First-principles data

compound & symmetry & system & functional & remark & result \\
\hline
hexagonal ZrFe$_6$P$_4$ & P$\bar{6}$m2 & - & r2SCAN & - & density of states within about 0.4 eV of the Fermi level 0.576 states/eV per atom \\
MnCu2O5 & C2/m & neutral Mn-on-Cu antisite (4-fold site), 32-atom cell, from the pure elements & vdW-DF2 & doubtful: it includes the strain energy of another functional's geometry & formation energy -3.25 eV \\
(010)-oriented monoclinic Y$_2$NiGe surface & P2$_1$/m & 6.1 Å thick film & PBEsol & - & surface energy 1.44 J/m² \\
orthorhombic CdMg$_3$Te$_4$ & Pmm2 & - & optB88-vdW & - & electron effective mass 0.15 electron masses \\
monoclinic TlAlI$_4$ & P2$_1$/c & - & HSE06 & - & calculated widest gap near the Fermi level 4.430 eV; calculated gap between filled and empty levels 4.430 eV \\
rock-salt HfC & Fm-3m & Pd substituting for Hf, 1 in 16 & HSE06 & - & density of states within about 0.4 eV of the Fermi level 0.090 states/eV per atom \\
hexagonal Zr$_5$AgSn$_3$ & P6$_3$/mcm & neutral Sn vacancy (VSn), 36-atom supercell, elemental reference states & PBEsol & - & formation energy 3.25 eV \\
Mn2Pt3Ni5 & P4/mmm & Pd substituting for Ni (site 2 of 3), 20% Pd & LDA & - & density of states within about 0.4 eV of the Fermi level 1.396 states/eV per atom; spin polarisation near the Fermi level -4.23 %; net spin moment of the cell 8.983 μB; largest spin moment on one atom 3.215 μB \\